Computed values

Formula & Symmetry & Case & Theory & Remark & Result & lab value \\
\hline
RhMo$_{3}$ & No. 223 & on the lattice of Nb3Rh & DFT-PBEsol & - & near-Fermi-level density of states (DOS, window half-width ≈ 0.2 eV) 1.494 states/eV per atom & - \\
Cu3P & P6322 & - & DFT-HSE06 & - & near-Fermi-level density of states (DOS, window half-width ≈ 0.2 eV) 0.159 states/eV per atom & - \\
Pb$_{2}$Hg$_{2}$AsP$_{2}$Sb & No. 5 & on the lattice of Cd2Pb2AsP2Sb & DFT-HSE06 & - & near-Fermi-level density of states (DOS, window half-width ≈ 0.2 eV) 0.033 states/eV per atom & - \\
rhodium monophosphide (RhP) & No. 63 & - & DFT-r2SCAN & - & near-Fermi-level density of states (DOS, window half-width ≈ 0.2 eV) 0.563 states/eV per atom; mean Fermi velocity ⟨v$_{F}$⟩ 3.969 10⁵ m/s; intraband plasma frequency ω$_{p}$ (isotropic average) 4.448 eV; direction-averaged ρλ 12.78 10⁻¹⁶ Ω m² & - \\
In$_{2}$Al$_{3}$As$_{3}$Bi$_{2}$ & No. 44 & - & AM05 & - & near-Fermi-level density of states (DOS, window half-width ≈ 0.2 eV) 0.079 states/eV per atom & - \\
Ni$_{3}$Al$_{2}$As & No. 166 & on the lattice of Mg2Ni3As & SCAN & doubtful: the average over energy may be far from the value at the Fermi level itself, and can even change the other way & near-Fermi-level density of states (DOS, window half-width ≈ 0.2 eV) 0.519 states/eV per atom & - \\
PdPt5Cu2 & I4/mmm & - & DFT-r2SCAN & - & near-Fermi-level density of states (DOS, window half-width ≈ 0.2 eV) 0.821 states/eV per atom & - \\
Al$_{3}$CuLa & No. 107 & - & DFT-HSE06 & - & near-Fermi-level density of states (DOS, window half-width ≈ 0.2 eV) 0.223 states/eV per atom & - \\
CuZrY$_{4}$ & No. 123 & on the lattice of Sc4ZrCu & rev-vdW-DF2 & - & near-Fermi-level density of states (DOS, window half-width ≈ 0.2 eV) 1.049 states/eV per atom & - \\
D022 VPt3 & I4/mmm & +3% biaxial strain in the (100) plane & DFT-PBEsol & - & near-Fermi-level density of states (DOS, window half-width ≈ 0.2 eV) 0.911 states/eV per atom; mean Fermi velocity ⟨v$_{F}$⟩ 3.213 10⁵ m/s; spin polarisation of the electronic states near the Fermi level 26.48 %; largest local spin magnetic moment μ$_{spin}$ 0.584 μB; elastic strain energy 24.43 meV per atom; mean in-plane stress (negative in compression) 8.672 GPa & unstrained VPt3 (phase not stated): ordered moment = 1 μB (for V, 1.7 K, atomically ordered) \\
MoZrS$_{2}$Te$_{2}$ & No. 187 & - & DFT-r2SCAN & - & near-Fermi-level density of states (DOS, window half-width ≈ 0.2 eV) 0.531 states/eV per atom; largest local spin magnetic moment μ$_{spin}$ 0.000 μB & - \\
Sc4Ir3 & R-3m & - & DFT-HSE06 & - & near-Fermi-level density of states (DOS, window half-width ≈ 0.2 eV) 0.537 states/eV per atom & - \\
Ga$_{2}$MgSc$_{3}$ & No. 123 & on the lattice of Sc3ZnGa2 & r2SCAN+D3(BJ) & - & near-Fermi-level density of states (DOS, window half-width ≈ 0.2 eV) 0.532 states/eV per atom & - \\
TlAgSe$_{2}$ & No. 166 & +1.2% biaxial strain in the (11-20) plane & DFT-PBEsol & - & near-Fermi-level density of states (DOS, window half-width ≈ 0.2 eV) 0.650 states/eV per atom; mean Fermi velocity ⟨v$_{F}$⟩ 5.469 10⁵ m/s; elastic strain energy 1.864 meV per atom; mean in-plane stress (negative in compression) 1.006 GPa & - \\
PtNO$_{2}$F$_{6}$ & No. 65 & - & BLYP+SOC & doubtful: the run may have ended in a false, metastable or unconverged electronic or spin state & near-Fermi-level density of states (DOS, window half-width ≈ 0.2 eV) 0.552 states/eV per atom; largest local spin magnetic moment μ$_{spin}$ 0.009 μB & - \\
CuRh$_{2}$Nb & No. 123 & on the lattice of ZrRh2Cu & DFT-PBEsol & - & near-Fermi-level density of states (DOS, window half-width ≈ 0.2 eV) 0.282 states/eV per atom; mean Fermi velocity ⟨v$_{F}$⟩ 4.582 10⁵ m/s; intraband plasma frequency ω$_{p}$ (isotropic average) 3.660 eV; ab-plane unscreened plasma frequency 3.760 eV; free-carrier plasma energy in the c direction 3.453 eV; direction-averaged ρλ 22.04 10⁻¹⁶ Ω m² & - \\